DFT results

formula  space group  functional  average volume per atom [A^3/atom]
Na2CuAs  Cmcm  HSEsol  21
PbTa8  I4/mmm  GGA-PBEsol  18
ordered GaTe0.5S0.5  P2/m  PET-MAD-S 1.6+D3(BJ) (machine-learned potential)  26
Al2Ag3NiCu2  Pm  GGA-PBEsol  14
In2Ga6As6BiP  Pm  GGA-PBEsol  25
Ba2MoS4  I4/mmm  GGA-PBEsol  24
In4Pd3  C2/m  GGA-PBEsol  21
LaIrAl  Pnma  GGA-PBEsol  20
ordered Cs0.5Li0.5Cl  P4/nmm  PET-OMAD-S (machine-learned potential)  27
CdBe3S4  P-43m  r²SCAN  17
SnGa2Al3La3O14  P321  HSE  13
GaCdZn2Rh8Sc4  I4/mmm  PET-MAD-S 1.6 (machine-learned potential)  15